Calculated properties

With r²SCAN, we obtain for tetragonal V₂GaSn [P4/mmm, No. 123] an energy of formation of -0.07 eV/atom.
With r²SCAN, we obtain for CsMnIrH6 [P4/nmm] an energy of formation of -0.27 eV/atom.